DFT results

Formula, Symmetry, Case, Method, Remark, Result
gaseous CrOBr3, -, name: tribromooxochromium, PBE0-D3(BJ)//ωB97X-D3(BJ), not checked against measurements, vertical electron affinity 3.94 eV; adiabatic electron affinity 4.37 eV
amorphous SiO2 film surface with an areal OH density of 4.1/nm², -, "reaction O-H* + HfCp(NMe2)3 → O-Hf(C5H5)(NMe2)2* + HNMe2 (HfCp(NMe2)3 = (cyclopentadienyl)tris(dimethylamido)hafnium) at a full inhibitor layer of 1,2,4-triazole (bound by triazole + OH* → C2H2N3* + H2O; 3.4 per nm²), surface cell area 1.45 nm²", rev-vdW-DF2//r2SCAN+rVV10, not checked against measurements; one patch of a glass that a learned potential made; the slab has a lower form, reaction energy (from the separated reactants to the separated products) 0.06 eV
substitutional nitrogen impurity (N_O) in amorphous In-Ga-Zn-O of composition In:Ga:Zn = 2:1:2, -, O site originally coordinated by two Ga at 1.78 and 1.91 Å and one In at 2.15 Å, HSE, "a learned potential made the glass; not checked against measurements, and a related check on crystals missed; a single hole may be bound too weakly; one site in one model", transition level below conduction band (+1/0) 0.45 eV; transition level below conduction band (0/-1) 0.36 eV; transition level above valence band (+1/0) 1.92 eV; transition level above valence band (0/-1) 2.01 eV
beta-Si3N4, -, "Zn_Si, charge -1, spin 1/2, about Cs symmetry, nucleus: Si with 4 N at 1.65 to 1.77 Å, 3.5 Å from the atom with the most spin, mean of 2 alike", DD-PBE0 on HSE06 geometries, the isotropic part lacks core polarization, isotropic ²⁹Si hyperfine coupling a 3.71 MHz; axial ²⁹Si hyperfine coupling b (A∥ = a + 2b) -0.40 MHz
CuBe, Pm-3m, slip by 1/2[11-1] on (112), PBEsol on r2SCAN geometries, not checked against measurements, unstable stacking fault energy (relaxed only along the normal) 826 mJ/m²; fault energy after the whole slip (relaxed only along the normal) 385 mJ/m²
monoclinic HfO2, P21/c, "Mn on Hf's site, net spin 4 μB at charge +1 and 3 μB at charge 0", HSE, the spin is unsure; from an extrapolated curve; such values missed their lab check, "relaxation energy (charge +1, from the geometry of charge 0) 0.97 eV; Huang Rhys factor (charge +1, from the geometry of charge 0) 28"
RuAl, "Pm-3m, cubic", "Cl interstitial migration, HCl and H2 partial pressures of 1 bar each, dilute-solution approximation, compound formation neglected", RPBE + harmonic transition-state theory on rescaled r2SCAN geometries and vibrations, "not checked against measurements; the small cell strains the saddle, raising its energy", log10 of the permeability in atoms/(m s) (100 °C) -78.3; log10 of the permeability in atoms/(m s) (400 °C) -35.7; log10 of the permeability in atoms/(m s) (800 °C) -15.9
dissociation step *Al(CH3)2Br → *Al(CH3)Br + *CH3 on the (111) facet of Al3Sc terminated by both Al and Sc, -, -, harmonic transition-state theory on rev-vdW-DF2, this method missed its lab check on barriers, "log10 of the forward rate constant in s⁻¹ (200 °C) 7.7; log10 of the forward rate constant in s⁻¹ (300 °C) 8.5; log10 of the forward rate constant in s⁻¹ (400 °C) 9.1; log10 of the backward rate constant in s⁻¹ (300 °C, per site at unit coverages) 7.3; log10 of the reaction probability per collision from the gas (300 °C) 0.0"